When a neutral potassium-site vacancy (next to 2 Cl and 4 I) in ordered KI0.75Cl0.25 in Pm-3m (simulation box of 32 atoms) is calculated with PBE (remark: doubtful: the moment doesn't fit the electron count, so bands are partly filled on this k-mesh), the net spin moment of the cell is 0.631 μB and the largest spin moment on one atom is 0.053 μB. When Bi substituting for Pb in rock-salt PbSe in Fm-3m (12.5% Bi) is calculated with rVV10 (remark: doubtful), the net spin moment of the cell is 0.124 μB and the largest spin moment on one atom is 0.040 μB. When N substituting for O (next to 3 Sn) in Zn2Sn3O8 in P63mc (1 in 16) is calculated with PBEsol, the net spin moment of the cell is 1 μB and the largest spin moment on one atom is 0.253 μB. When a substitutional silver impurity at the magnesium site in ordered Mg0.25Cd0.75O in Amm2 (1 out of 4) is calculated with LDA, the net spin moment of the cell is 0.978 μB and the largest spin moment on one atom is 0.292 μB. When a neutral Pb-on-S antisite (site 3 of 3) in Pb7S5Te2 in P-1 (28-atom cell) is calculated with PBE (remark: doubtful), the net spin moment of the cell is 0.415 μB and the largest spin moment on one atom is 0.212 μB. We ran PBEsol on V substituting for Sn (site 2 of 2) in SnC in P63mc (under +0.8% of biaxial strain in the (0001) plane, 25% V) and found that its net spin moment of the cell is 1 μB. We ran r2SCAN on a neutral N vacancy (site 1 of 4) in Mg2SnSiN4 in Pc (32-atom cell) and found that its net spin moment of the cell is 1 μB and its largest spin moment on one atom is 0.066 μB. We ran HSE06 on a substitutional chlorine impurity at the sulfur site in beta-KBiS2 (1 out of 14) (remark: doubtful) and found that its net spin moment of the cell is 1 μB. When a neutral silicon-site vacancy in ZnSiO3 in C2/m (simulation box of 30 atoms) is calculated with LDA, the net spin moment of the cell is 3.999 μB and the largest spin moment on one atom is 0.601 μB. We ran PBEsol on Sb substituting for Ge (site 2 of 2) in Ge5SiN8 in I-4 (1 in 10) (remark: doubtful) and found that its net spin moment of the cell is 0.422 μB and its largest spin moment on one atom is 0.188 μB. When a neutral zinc-site vacancy in MgZnSn2O6 in R3 (simulation box of 40 atoms) is calculated with PBE, the net spin moment of the cell is 2 μB and the largest spin moment on one atom is 0.241 μB. We ran PBE on a neutral boron interstitial in ε-CoSi (simulation box of 32 atoms) (remark: doubtful) and found that its net spin moment of the cell is 0.397 μB and its largest spin moment on one atom is 0.054 μB. We ran PBE+D3 on a substitutional tin impurity at the gallium site in ordered In0.75Ga0.25Se in P3m1 (1 out of 4) (remark: doubtful: the moment doesn't fit the electron count, so bands are partly filled on this k-mesh) and found that its net spin moment of the cell is 0.556 μB and its largest spin moment on one atom is 0.109 μB. When a neutral sodium-site vacancy in ilmenite-type NaNbO3 in R-3 (simulation box of 40 atoms) is calculated with AM05, the net spin moment of the cell is 1 μB and the largest spin moment on one atom is 0.102 μB. When a substitutional carbon impurity at the nitrogen site (next to 2 In, 3 Sc and 1 Y) in YSc2InN4 in I-4m2 (1 out of 16) is calculated with PBE (remark: doubtful), the net spin moment of the cell is 0.478 μB and the largest spin moment on one atom is 0.119 μB. When a substitutional gold impurity at the mercury site in ordered Hg0.5Zn0.5S in P6_3mc (1 out of 8) is calculated with AM05 (remark: doubtful: the moment doesn't fit the electron count, so bands are partly filled on this k-mesh), the net spin moment of the cell is 0.555 μB and the largest spin moment on one atom is 0.112 μB. We ran LDA on a neutral arsenic-site vacancy (site 2 of 2) in ordered AlP0.25As0.75 in Amm2 (simulation box of 32 atoms) (remark: doubtful: the moment doesn't fit the electron count, so bands are partly filled on this k-mesh) and found that its net spin moment of the cell is 0.555 μB and its largest spin moment on one atom is 0.162 μB. When Se substituting for Cl in CsO3Cl in P21/m (25% Se) is calculated with r2SCAN, the net spin moment of the cell is 1 μB and the largest spin moment on one atom is 0.211 μB. When a substitutional aluminum impurity at the silicon site (site 2 of 4) in SiO2 in P1 (1 out of 8) is calculated with PBEsol, the net spin moment of the cell is 1 μB and the largest spin moment on one atom is 0.172 μB. When a substitutional copper impurity at the magnesium site (site 2 of 2) in Mg4ZrN4 in P-43m (1 out of 16) is calculated with BLYP, the net spin moment of the cell is 1 μB and the largest spin moment on one atom is 0.173 μB. When a substitutional zirconium impurity at the aluminum site (site 3 of 3) in ordered Ga0.5Al1.5O3 in R3 (1 out of 12) is calculated with LDA, the net spin moment of the cell is 0.924 μB. We ran PBEsol0 on a substitutional hafnium impurity at the lutetium site in YLuSe2F2 in R-3m (1 out of 4) (remark: doubtful) and found that its net spin moment of the cell is 0.250 μB and its largest spin moment on one atom is 0.086 μB. We ran PBE+D3(BJ) on a neutral Ge interstitial in SnGe2 in P-6m2 (36-atom cell) (remark: doubtful) and found that its net spin moment of the cell is 0.331 μB and its largest spin moment on one atom is 0.044 μB. We ran PBE on N substituting for O in MgO in R-3m (under -2.4% of biaxial strain in the (111) plane, 1 in 16) and found that its net spin moment of the cell is 1 μB and its largest spin moment on one atom is 0.445 μB.